Computed values

Calculations on pyridine adsorbed on bare 4H-SiC(11-20) (undissociated, 0.93 molecules/nm²) with HSE06-D3//r2SCAN+rVV10 (remark: the same calculation in r2SCAN+rVV10 missed its lab check) yield a binding energy to the surface (negative if bound) of -4.01 eV.
With HSE06 at r2SCAN's lattice, we obtain for the H–Ga complex (Hᵢ–Ga_Al) in theta-aluminum(III) oxide (C2/m) (charge -1, C1 symmetry, local vibrational mode: the highest of 3, an asymmetric Al-H-Al stretch) a harm. freq. of 2039 cm^-1.